Computed values

## HfTi2Ga2 (P4/mbm), (100) surface, 7.2 Å film
SG4 results
electron work function: 3.9 eV

## PdNb2S2Se4 (C2/m)
r2SCAN+rVV10 results
lattice constant a: 12.37 Å
unit cell dimension b: 3.340 Å
length of lattice vector c: 10.16 Å